Formula  Symmetry  Method  Mixing enthalpy with respect to P4/mbm RbAuS$_{2}$ and P4/mbm RbAuSe$_{2}$ [meV per atom]
orthorhombic Rb$_{2}$Au$_{2}$SeS$_{3}$  Amm2  WC  2.893